First-principles data

HfSiO4 in I41/amd, (310) surface
functional: r2SCAN
surface energy γ: 1.4 J/m^2

(112)-oriented CuZrSiP surface in P4/nmm
functional: r2SCAN
surface energy γ: 1.6 J/m^2

La2ZnO4 in Cmce, (100) surface
functional: r2SCAN
surface energy γ: 0.9 J/m^2

PrRh2Si2 in I4/mmm, (104) surface
functional: r2SCAN
surface energy γ: 1.6 J/m^2

(133̄)-oriented In₃AsP₂ surface in Cc
functional: r2SCAN+rVV10
surface energy γ: 0.8 J/m^2

Sc3Ga4 in Immm, (001) surface
functional: r2SCAN
surface energy γ: 1.2 J/m^2

(010)-oriented AlLa₃Ge surface in Pmc2₁
functional: r2SCAN
remark: perhaps lowered by a distortion
surface energy γ: 1.0 J/m^2

(331)-oriented Heusler AlHfCu₂ surface in Fm3̄m
functional: r2SCAN
surface energy γ: 2.0 J/m^2

(101̄0)-oriented TiP surface in P6₃/mmc
functional: r2SCAN
surface energy γ: 1.4 J/m^2

(101̄)-oriented FeMn₃P₄ surface in Pm
functional: r2SCAN
surface energy γ: 1.3 J/m^2

(211)-oriented chalcopyrite SnBeAs₂ surface
functional: r2SCAN+rVV10
surface energy γ: 1.0 J/m^2

(103)-oriented Fe₅SiB₂ surface in I4/mcm
functional: r2SCAN
surface energy γ: 2.5 J/m^2